According to HSE06, Ca<sub>2</sub>PdAu<sub>3</sub>Cd<sub>2</sub> (P3m1, No. 156) has a DOS near E<sub>F</sub> (about ±0.2 eV) of 0.389 states/eV per atom. At the SevenNet-l3i5 (machine-learned potential) level, Ti<sub>6</sub>NbAl<sub>5</sub> (Cmmm, No. 65) (remark: doubtful: it relaxed to a cell whose proportions differ from the given one's by over 8%; without LO-TO splitting) shows a top zone-centre optical mode of 345 cm^-1. According to r²SCAN+D3(BJ), Pt<sub>4</sub>SSe<sub>6</sub>Te (P3m1, No. 156) has an incompressibility of 47 GPa. According to HSE06, Ag<sub>4</sub>Pt<sub>4</sub>Bi (I4/mmm, No. 139) has a DOS near E<sub>F</sub> (about ±0.2 eV) of 0.340 states/eV per atom. According to PBEsol+DMFT, AgCuCl6 (R-3) (at 3 GPa) has a largest long-lived d-shell local moment in the paramagnetic state of 0.005 Bohr magnetons and a largest instantaneous d-electron local moment of 0.285 Bohr magnetons. At the MACE-MPA-0 (machine-learned potential) level, Sr6ZnAl (Cmmm) shows a cell volume per atom of 41.7 A^3/atom. At the HSEsol level, CoPtPd2 (I-4m2) shows a cell volume per atom of 14.2 A^3/atom. According to PBEsol, Sn3CuAg2 (R-3c) has a cell volume per atom of 21.1 A^3/atom. At the HSE06 level, SiC<sub>2</sub>N<sub>4</sub> (Pn-3m, No. 224) (+3% (001) biaxial strain) shows a calculated minimum direct energy gap of 5.609 eV, a strain-induced change in total energy of -0.300 meV per atom and a mean biaxial stress (tension positive) of -0.131 GPa. According to MS0, WHfSiGe<sub>3</sub> (C2, No. 5) has a DOS near E<sub>F</sub> (about ±0.2 eV) of 0.243 states/eV per atom. According to MACE-MPA-0+D3(BJ) (machine-learned potential), SnSi<sub>3</sub>O<sub>8</sub> (C2, No. 5) has a VRH shear modulus G of 23.93 GPa, an isotropic Young's modulus in the Voigt–Reuss–Hill (VRH) scheme of 44.93 GPa, a Hill-averaged Poisson ratio of -0.061, a longitudinal wave velocity of the polycrystalline aggregate of 3.867 km s⁻¹, a polycrystalline shear wave velocity of 2.812 km s⁻¹ and a Debye temperature Θ<sub>D</sub> from the average sound velocity of 365.4 K. According to vdW-DF-cx, MgTi<sub>2</sub>B<sub>6</sub> (P6/mmm, No. 191) has a calculated electronic band gap of 0.00 eV. According to PET-OMAD-S (machine-learned potential), HfV<sub>2</sub>C<sub>2</sub> (R-3m, No. 166) (uniaxial strain ∥ [11-20]: -1.5%) has a strain-induced change in total energy of 2.722 meV per atom and a tension-positive uniaxial stress of -5.197 GPa. According to TASK, SnZrO<sub>3</sub> (Amm2, No. 38) has a directionally averaged hole effective mass (harmonic mean) of 0.600 m0 and a median optical transition energy E<sub>med</sub> of 7.723 eV. According to HSE06, Ca2ZnNSb (P21/m) (+1% biaxial strain in the (100) plane) has an a-axis lattice constant of 6.920 Å, a b lattice parameter of 4.066 Å, a c of 8.372 Å, a crystal density of 4.177 g/cc, a mean nearest-neighbor separation of 2.252 Å and a distance from antimony to the closest atom in its first coordination shell of 2.580 Å. According to MACE-MPA-0 (machine-learned potential), FeAlSi (C2/m, No. 12) has an incompressibility of 121 GPa.